Simulation summary

compound  space group  system  theory  substitution energy [eV]
Ru3CoAl4  P4/mmm, No. 123  Pt on the Co site, substitution level 1/4  PET-OMat-S (machine-learned potential)  -1.19